{"compound": "B5N4P", "space_group": "I-4, No. 82", "method": "DFT (LDA)", "remark": "doubtful", "electron effective mass m* [mₑ]": 0.36}
{"compound": "O3-sodium cobalt oxide", "method": "DFT (LDA)", "electron effective mass m* [mₑ]": 1.05}
{"compound": "Cd2PtO4", "space_group": "Pbam, No. 55", "method": "TASK", "electron effective mass m* [mₑ]": 0.30}
{"compound": "SrTiCl6", "space_group": "R-3m, No. 166", "method": "DFT (r2SCAN)", "electron effective mass m* [mₑ]": 3.13}
{"compound": "CdSb2", "space_group": "Pna21, No. 33", "method": "DFT (PBEsol)", "electron effective mass m* [mₑ]": 0.11}
{"compound": "Hg2AgAlTe4", "space_group": "I-42m", "method": "DFT (r2SCAN)", "electron effective mass m* [mₑ]": 0.05}
{"compound": "SrZn2O3", "space_group": "Immm", "method": "vdW-DF2", "electron effective mass m* [mₑ]": 0.25}
{"compound": "KInS2", "space_group": "R3m, No. 160", "method": "DFT (PBEsol)", "electron effective mass m* [mₑ]": 0.21}
{"compound": "rubidium tellurate", "space_group": "I-42m, No. 121", "method": "r²SCAN+D3(BJ)-ATM", "electron effective mass m* [mₑ]": 0.75}
{"compound": "Li2MgZnAs2", "space_group": "P-4m2, No. 115", "method": "mBJ", "remark": "doubtful", "electron effective mass m* [mₑ]": 0.37}
{"compound": "PbMgCd2Zn2Se6", "space_group": "Cm, No. 8", "method": "HLE16", "electron effective mass m* [mₑ]": 0.48}
{"compound": "MgCd2ZnSO3", "space_group": "Pm", "method": "DFT (PBEsol)", "electron effective mass m* [mₑ]": 0.15}